{"formula": "bilayer of GaSe-type GaInSe2 (Se-In-Ga-Se from the bottom) on SnSe2 sliding from AbC AbbA to AbC BccB stacking", "case": "stacking written from the bottom layer up, anion sites capitalized, lattice mismatch fully accommodated by strain", "xc": "rev-vdW-DF2", "remark": "not checked against measurements", "lattice constant [Å]": 3.871, "change in the vacuum-to-vacuum electric potential difference, top minus bottom [mV]": -9.6, "switchable out-of-plane polarization P_2D (half the absolute change in dipole per area) [pC/m]": 0.042}
{"formula": "bare Ir(111)", "case": "C atom (bonded to 2 C and Co, and to Ir of the surface) of intact adsorbed dicobalt hexacarbonyl tert-butylacetylene, coverage 0.63 per nm²", "xc": "PBEsol ΔSCF on r2SCAN+rVV10 geometries", "remark": "its lab check passed, but had no case like this; partly dissociated, with a bond stretched by over 18%; at best metastable, as a reacted form is lower", "binding energy of the C 1s photoemission line (zero at the Fermi level, calibrated using one measured line) [eV]": 283.91}